Simulation summary

Crystal, Symmetry, Method, K0 [GPa]
trigonal Bi3NiCo2La9, No. 164, MACE-MPA-0 (machine-learned potential), 40